- elemental silicon (Si), complex of interstitial O and interstitial C (O_i–C_i), charge +1, spin 1/2, about Cs symmetry, nucleus: Si with 4 Si at 2.32 to 2.36 Å, 3.38 Å from the atom with the most spin, mean of 2 alike: HSE06 (remark: sensitive to the k-mesh; rough, as it's sensitive to the k-mesh; the isotropic part lacks core polarization) weakest principal silicon-29 hyperfine coupling -36.4 MHz, ²⁹Si A-tensor principal component of second-largest magnitude -36.9 MHz, ²⁹Si A-tensor eigenvalue of greatest magnitude -53.8 MHz